Formula & System & Theory & Remark & Result \\
\hline
monoclinic P21/c Hf$_{0.5}$Zr$_{0.5}$O$_2$ doped with 6.25% Ge on the cation sites & epitaxially strained to the (001) plane of the polar phase at 0% biaxial strain, in its own lowest-energy orientation, single Hf$_{15}$Zr$_{15}$Ge$_2$O$_{64}$ SQS & r²SCAN+rVV10 & - & average Z*$_{Born}$(Ge) 4.44 e; average Z*$_{Born}$(Hf) 5.15 e; average Z*$_{Born}$(Zr) 5.25 e; average Z*$_{Born}$(O) -2.58 e \\
monoclinic P21/c ZrO$_2$ doped with 6.25% Ge on the cation sites & epitaxially strained to the (111) plane of the polar phase at -1% biaxial strain, in its own lowest-energy orientation, single Zr$_{30}$Ge$_2$O$_{64}$ SQS & r²SCAN+rVV10 & the monoclinic phase is strongly distorted & average Z*$_{Born}$(Ge) 4.41 e; average Z*$_{Born}$(Zr) 5.32 e; average Z*$_{Born}$(O) -2.63 e \\